Calculated properties

[HSE06] antimony oxybromide [Pnma, No. 62]: computed direct band gap = 3.54 eV
[HSE06] WMoTe3Se [Pm]: computed direct band gap = 1.52 eV, crystal density = 7.67 g/cm3
[HSE06+D3] PbHgS2 [C2]: computed direct band gap = 1.82 eV, crystal density = 8.22 g/cm3
[HSE06] In2Cu3Ca4P5 [P-6m2, No. 187]: computed direct band gap = 1.14 eV, crystal density = 4.20 g/cm3, decomposition energy (negative if stable) = -1 meV/atom